Computed values

Formula & Symmetry & Case & Theory & Remark & Result \\
\hline
aluminum & Fm-3m, No. 225 & Nb randomly substituted for Al, 5.8 defects per 100 lattice sites & DFT-PBEsol & - & root-mean-square displacement of atoms from their ideal lattice positions 0.06 Å; greatest principal strain in any simulation cell with respect to the perfect crystal of equal volume, uncertain by ≤2 points 0.7 % \\
atomic Cl adsorbed on Si-terminated C54-TiSi2(111) precovered with 3.9 (Cp) per nm² & - & periodic surface cell of 1.82 square nanometres & rev-vdW-DF2 & this method missed its lab check on clean surfaces; the surface itself rearranges; the layer has a lower arrangement that the search missed & adsorption energy, with more negative values meaning stronger binding -3.42 eV \\
N interstitial near the amorphous HfO2/amorphous In3GaZn2O8 interface & - & 0.6 Å into the amorphous In3GaZn2O8 from interface 2, bonded to 2 O at charge +3, bonded to 2 Hf + 1 In + 1 O at charge -1, Fermi level at the VBM of amorphous In3GaZn2O8, against N2 molecules & DFT-r2SCAN & one site in one model; includes a wider rearrangement of the stack; not converged with the cell's size; not checked against measurements & formation energy of the defect with charge q = +3 0.77 eV; formation energy of the defect with charge q = +2 1.38 eV; formation energy of the defect with charge q = +1 2.45 eV \\
(111)-oriented bixbyite In2O3 with a bare surface & - & surface O atom (bonded to 3 In, and to Ti of the adsorbate; 0.5 Å below the adsorbate-free surface's top heavy atom; O-In 2.13 to 2.22 Å, O-adsorbate Ti 2.46 Å) beside reacted TiCl4 (split into Cl3Ti (on In and O) and Cl (on In)), surface coverage 0.56 nm⁻² & r2SCAN on r2SCAN+rVV10 geometries & other products may be lower & Bader atomic charge q(O) in the electronic ground state -1.27 e; final-state partial charge on O from Bader analysis, including the charge of the core hole -0.82 e \\
tantalum nitride & P-62m, No. 189 & V_N–He complex, He coordinated by 3 Ta and 1 N, vacancy formation energy included, He referenced to He gas and removed N to elemental N & DFT-r2SCAN & not checked against measurements & solution energy without ZPE correction 7.57 eV; ZPE-corrected solution energy 7.69 eV \\
ordered Hf0.5Zr0.5O2 & Pc, No. 7 & (Sr_Hf–Sr_Hf) defect complex, polar orthorhombic phase, Hf and Zr in alternate (001) planes, charge -1, spin 1/2, about C1 symmetry, nucleus: Sr with 8 O at 2.22 to 2.70 Å, part of the defect, 2.28 Å from the atom with the most spin & PBEsol on HSE06 geometries & this charge is never the stable one & Voronoi spin population of the atom 0.026 electrons \\
amorphous Ga-Zn mixed oxide with a molar Ga-to-Zn ratio of 2:1 & - & O atom (bonded to 2 Ga and 1 Zn; 2.64 Å from the defect) at an O vacancy (charge 0; the missing O was bonded to 2 Ga and 1 Zn; nearest metals Zn at 1.5 Å, Ga at 1.6 Å, Ga at 1.8 Å, Ga at 3.1 Å and Ga at 3.3 Å) & DFT-r2SCAN & not checked against measurements; a learned potential made the glass; with the core hole its sign may differ & initial-state oxygen 1s core-electron binding energy minus its mean value in the film without defects -0.39 eV; initial-state O 1s core-level binding energy shift relative to the same atom in the defect-free structure -0.17 eV \\
gas-phase reaction MoOF4 + Si(OSiH3)3 → MoOF3 + SiF(OSiH3)3 & - & second reactant: a molecular model of an E′ centre, which is a threefold Si with an unpaired electron; surface modeled: silica & ωB97X-D3(BJ) & - & ΔS_r(T = 298 K, P = 1 bar) 11.2 J/(mol K) \\
isolated HfO2(111) slab of 5 cation planes built from the cubic P-43m phase & - & with 4 adsorbed H2O per face in a 44 Å² surface unit cell & r2SCAN+rVV10 & not checked against measurements; the film left that phase as it relaxed, and what it became depends on the search; some molecules are loosely bound and turn easily; sensitive to the arrangement of H & average cation–OH bond length for OH coordinated to 3 cations on the lower-vacuum-level face 2.28 Å; ⟨q_Bader⟩ for OH coordinated by 3 cations on the lower-E_vac surface -0.69 e; average net Bader charge of H2O with 1 cation neighbor at the lower-vacuum-level surface -0.02 e \\
short-circuited TiN(111)/Hf0.5Zr0.5O2(001)/TiN(111) capacitor with a polar Pca2_1 film and N-terminated electrodes & - & 8 cation planes thick, ordered alloy, rock-salt TiN strained to fit the film, abrupt single-domain model, polarization counted from cubic fluorite, with 1/2 H added for each outermost cation at its top interface, polarized toward the top interface, at the interface that the polarization points toward & r2SCAN+rVV10 & not checked against measurements; an electrode reconstructed; the film reconstructed here & number of contacts per unit area between film H and electrode N atoms 2.5 per nm²; smallest interatomic separation between film-side H and electrode-side N 1.05 Å; interatomic distance averaged over H(film)···N(electrode) contacts 1.05 Å; number of contacts per unit area between film Hf and electrode N atoms 3.8 per nm²; smallest interatomic separation between film-side Hf and electrode-side N 2.21 Å; interatomic distance averaged over Hf(film)···N(electrode) contacts 2.27 Å \\
C substituting for Si at the coincidence interface of Si-terminated CoSi2(111) with bcc Ta(110) & - & substituting on the most open Si site, one solute atom per 1.22 nm², matched at 5:8 surface cells, rotated by 24.7°, Ta strained by 0.5% and -1.5% & DFT-r2SCAN & not checked against measurements; an idealized interface, with no sites tried inside the Ta & bulk-to-segregation-site energy difference for the solute, substitutional in bulk CoSi2 as reference (negative = exothermic segregation) -2.09 eV \\
Mo & Im-3m & randomly placed In atoms on Mo sites, 3.0 per 100 lattice sites & LDA on PBEsol geometries & - & electronic density of states at the Fermi energy, N(E_F) 0.57 states/(eV atom) \\
zinc-blende ZnS & - & Mo_Zn & DFT-HSE06 & - & photoluminescence linewidth at 300 K for recombination of a valence-band hole with the defect in charge state 0 0.37 eV \\
interstitial O near the interface of Si2N2O on Si(001) & - & 2.6 Å into the amorphous Si2N2O from interface 2, bonded to 3 Si at charge 0, bonded to 3 Si at charge -2, Fermi level at the VBM of Si, against O2 molecules & DFT-r2SCAN & one site in one model; not checked against measurements & formation energy of the defect with charge q = 0 -2.87 eV; formation energy of the defect with charge q = -2 0.01 eV \\
the reactant complex of the gas-phase insertion SiCl(CH3)3 + SiHCl → CH3Si(CH3)2SiHCl2 & - & singlet & ωB97M-V//ωB97X-D3(BJ) & not checked against measurements & 298 K enthalpy referenced to the isolated reactants -33.7 kJ mol⁻¹ \\
uncovered W(100) substrate & - & one impact of a neutral 8 eV He atom, incidence: normal, impact parameters: 1.87 Å (first-layer W) and 0.60 Å (W, 1.5 Å deep), slab temperature: 0 K, depth origin: topmost host atom, positive downward & r2SCAN molecular dynamics & one trajectory, not a mean & nearest-neighbor distance d_NN of the projectile at 21.7 fs 1.41 Å; nearest-neighbor distance d_NN of the projectile at 27.3 fs 1.76 Å; nearest-neighbor distance d_NN of the projectile at 37.7 fs 1.92 Å; nearest-neighbor distance d_NN of the projectile at 45.8 fs 2.59 Å; nearest-neighbor distance d_NN of the projectile at 49.5 fs 2.86 Å; nearest-neighbor distance d_NN of the projectile at 56.5 fs 3.56 Å \\
single In adatom at a square-microfacet (A-type) step on the Ag(111) surface & - & - & transition-state theory on RPBE with r2SCAN+rVV10's prefactor & the same calculation in r2SCAN+rVV10 missed its lab check on barriers; only a scale, as the barrier is under 3 kT & terrace diffusion hop rate per path at 25 °C 3e+11 s⁻¹; terrace diffusion hop rate per path at 100 °C 3.7e+11 s⁻¹; terrace diffusion hop rate per path at 250 °C 4.8e+11 s⁻¹; terrace diffusion hop rate per path at 400 °C 5.6e+11 s⁻¹ \\
cubic yttrium oxide & - & (Zr_Y–Hf_Y) defect complex, charge +1, spin 1/2, on the Y site with 6 O at a mean 2.28 Å and the Y site with 6 O at a mean 2.28 Å, about C1 symmetry, nucleus: O with 1 Hf at 2.09 Å, 1 Zr at 2.21 Å and 2 Y at 2.37 to 2.44 Å, 2.21 Å from the atom with the most spin & DFT-HSE06 & - & l = 1 component of the spin population in the atom's PAW sphere 0.013 electrons \\
clean Ge(001)-2×1 & - & band of the rock of PH2 bonded to Ge (one mode per cell) at the reacting site after the step PH3(g) → PH2* + H* (at the two atoms of one dimer (bare Ge and bare Ge)), 2.6 nm² cell & r2SCAN+rVV10 & the product may have lower forms & vibrational frequency in the harmonic approximation 675 cm^-1; vibrational wavenumber in the harmonic approximation with hydrogen exchanged for deuterium 485 cm^-1 \\
α-cristobalite SiO2(101) with 4.9 single silanols per nm² & - & band of the symmetric C-H stretch of CH3 bonded to Hf (one mode per cell) at the reacting site after the step O-H* + HfCp2Me2 → O-Hf(C5H5)2Me* + CH4, 1.6 nm² cell & r2SCAN+rVV10 & not checked against measurements; the product may have lower forms & integrated IR absorption intensity per cell, polarised along the surface normal 3.7 km/mol \\
monoclinic zirconia & - & (Va_O–Ca_Zr) defect complex, q = 0, 3-fold coordinated O site, host O–Zr bond lengths 2.05–2.16 Å & DFT-r2SCAN & such values missed their lab check, which had only other elements & Zr 3d E_B(defective) − E_B(pristine) in the initial-state picture for an atom 2.8 Å from the defect centre -0.10 eV; Zr 3d E_B(defective) − E_B(pristine) in the initial-state picture for an atom 3.2 Å from the defect centre 0.18 eV; Zr 3d E_B(defective) − E_B(pristine) in the initial-state picture for an atom 3.8 Å from the defect centre -0.15 eV; Zr 3d E_B(defective) − E_B(pristine) in the initial-state picture for an atom 5.2 Å from the defect centre 0.30 eV \\
amorphous InGaZnO_x (In/Ga/Zn molar ratio 3/2/1) & - & O atom (bonded to 3 In and 1 Zn; 3.49 Å from the defect) at an O vacancy holding two H (charge 0; as two H on metals; the missing O was bonded to 3 In and 1 Ga; nearest metals In at 2.1 Å, Ga at 2.2 Å, In at 2.4 Å, In at 2.4 Å and Ga at 3.7 Å) & DFT-r2SCAN & such values missed their lab check; a learned potential made the glass & ¹⁷O quadrupolar coupling constant C_Q 3.64 MHz; η (EFG) 0.88 \\
α-PbO2-type TiO2 with 1 Ga and 1 P both substituting for Ti per 16 formula units & - & relaxed to zero stress, lowest-energy configuration sampled & DFT (LDA) & the same calculation in r2SCAN+rVV10 missed its lab check; the rutile cell can't hold a distortion that may lower it; these methods wrongly put other TiO2 phases below rutile; the α-PbO2-type cell's phonons weren't tested & ΔE vs. rutile -43.6 meV per formula unit \\
polar Pca2_1 HfO2(001) slab between the (110) faces of two tungsten electrodes shorted together & - & 8 cation planes thick, bcc W strained to fit the film, abrupt single-domain model, polarization counted from cubic fluorite, with 1 O added for each outermost cation at its top interface, polarized toward the top interface, at the interface that the polarization points away from & r2SCAN+rVV10 & not checked against measurements & number of contacts per unit area between film O and electrode W atoms 19.1 per nm²; smallest interatomic separation between film-side O and electrode-side W 2.06 Å; interatomic distance averaged over O(film)···W(electrode) contacts 2.18 Å; number of contacts per unit area between film Hf and electrode W atoms 29.3 per nm²; smallest interatomic separation between film-side Hf and electrode-side W 2.92 Å; interatomic distance averaged over Hf(film)···W(electrode) contacts 3.45 Å \\